DFT results

LAK predicts that interstitial H in a stack of amorphous Ta2O5 between TiN(001) electrodes with 5.2 extra O per nm² (3.3 Å into the electrode, measured from interface 1, 8.6×10¹³/cm²) (remark: one site in one model; not checked against measurements) has a formation energy at the metal gate Fermi level, chemical potential from H2 molecules of 2.38 eV.
HSE06 predicts that H on O's site in a stack of amorphous HfO2 between Ru(0001) electrodes (9.0 Å from the electrode's outer plane at interface 1, in the amorphous HfO2, at a site bonded to 3 Hf, 10.5×10¹³ per cm²) (remark: one site in one model; includes another atom's leaving its site; includes a wider rearrangement of the stack; a lone defect's would differ; run without spin; not checked against measurements) has an E_f at the electrode's E_F (H2 and O2 molecule references) of 2.83 eV.
r2SCAN gives Cl on O's site in a stack of amorphous Al2O3 between Ru(0001) electrodes (8.4 Å from the electrode's outer plane at interface 1, in the amorphous Al2O3, at a site bonded to 3 Al, 10.5×10¹³ per cm²) (remark: one site in one model; includes another atom's leaving its site; includes a wider rearrangement of the stack; a lone defect's would differ; not checked against measurements) an E_f at the electrode's E_F (Cl2 and O2 molecule references) of 1.23 eV.
HSE06 predicts that H at the O site in amorphous HfO2 and amorphous SiO2 between TiN(001) electrodes with 1.7 additional O per nm² (10.9 Å from the electrode's outer plane at interface 1 (with the amorphous HfO2) and 1.3 Å from the boundary between the oxides, in the amorphous HfO2, at a site bonded to 3 Hf, 8.6×10¹³ per cm²) (remark: one site in one model; includes a wider rearrangement of the stack; a lone defect's would differ; not checked against measurements) has an E_f at the electrode's E_F (H2 and O2 molecule references) of 5.81 eV.